Calculated properties

With DD-PBE0 on HSE06 geometries, we obtain for the Fe-Be pair (Fe_Ga–Be_Ga) in α-GaN (charge 0, spin 3, about C1 symmetry, nucleus: Ga with 4 N at 1.93 to 1.95 Å, 4.5 Å from the atom with the most spin) (remark: a state with opposed spins is lower; not HSE06's ground state; the isotropic part lacks core polarization) a gallium-69 contact hyperfine constant of -15.5 MHz and an anisotropic part (A∥ − a_iso)/2 of the ⁶⁹Ga hyperfine interaction of 0.20 MHz.
Calculations on the Ge-Be pair (Ge_Ga–Be_Ga) in β-Ga2O3 (charge +1, spin 1/2, on the Ga site with 4 O at a mean 1.84 Å and the Ga site with 4 O at a mean 1.84 Å, about C1 symmetry, nucleus: Ga with 4 O at 1.84 to 1.87 Å, 3.35 Å from the atom with the most spin) with PBEsol on HSE06 geometries (remark: the isotropic part lacks core polarization) yield a gallium-69 contact hyperfine constant of -13.8 MHz and an anisotropic part (A∥ − a_iso)/2 of the ⁶⁹Ga hyperfine interaction of 0.30 MHz.